Simulation summary

| Crystal | Space group | System | Method | Result |
|---|---|---|---|---|
| cubic AlAgYCa | F-43m | neutral aluminum-on-silver antisite (Al<sub>Ag</sub>), 32 atoms per supercell | DFT (PBEsol) | density of states N(E) averaged over approximately E<sub>F</sub> ± 0.4 eV 0.552 states/eV per atom |
| SrCu2GeSe4 | Ama2 | Bi substituting for Ge, 1 in 4 | r2SCAN meta-GGA | energy of substitution 1.11 eV |
| CsK2CdF5 | Immm | neutral Cd vacancy, 36-atom cell | DD-r²SCANH | theoretical largest E<sub>g</sub> near the Fermi energy 6.666 eV; theoretical energy separation between the highest filled and lowest empty states 1.628 eV; total spin moment m<sub>s</sub> of the cell 2 μ_B; largest atomic spin magnetic moment 0.287 μ_B |
| NiNbAs | - | (100) slab, ~9 Å thick, outermost As replaced by P | DFT (PBEsol) | average nearest-neighbor distance ⟨d<sub>NN</sub>⟩ 2.381 Å; thickness excluding van der Waals radii 8.539 Å; distance from a substituted site to the nearest host atom in the film 2.160 Å |